First-principles data

With AM05, we obtain for LuNi4In (F-43m) an electronic DOS in a window of about ±0.2 eV centered on the Fermi energy of 0.763 states/eV per atom. With r2SCAN, we obtain for Ga₃AlAs₃Bi (R3m, No. 160) an electronic DOS in a window of about ±0.2 eV centered on the Fermi energy of 0.032 states/eV per atom. With LDA, we obtain for Zr₃CdC (zirconium cadmium carbide) (Pm-3m, No. 221) an electronic DOS in a window of about ±0.2 eV centered on the Fermi energy of 0.528 states/eV per atom. Calculations on the Mo-Ir compound Mo₃Ir (Pm-3n, No. 223) with LDA yield an electronic DOS in a window of about ±0.2 eV centered on the Fermi energy of 1.145 states/eV per atom. With AM05, we obtain for antiperovskite Sc₃InN (Pm-3m, No. 221) an electronic DOS in a window of about ±0.2 eV centered on the Fermi energy of 0.464 states/eV per atom. Calculations on the Ti-Nb-Cu compound TiNbCu₂ (P4/mmm, No. 123) (lattice fixed to that of TiNbZn₂) with LDA yield an electronic DOS in a window of about ±0.2 eV centered on the Fermi energy of 1.129 states/eV per atom and an average Fermi velocity of 3.634 10⁵ m/s. Calculations on TiAg3Se4 (P-43m) with SCAN yield an electronic DOS in a window of about ±0.2 eV centered on the Fermi energy of 0.669 states/eV per atom. With LDA, we obtain for HfWSe₂Te₂ (P-6m2, No. 187) (remark: doubtful: it relaxed to a cell whose proportions differ from the given one's by over 8%) an electronic DOS in a window of about ±0.2 eV centered on the Fermi energy of 0.609 states/eV per atom.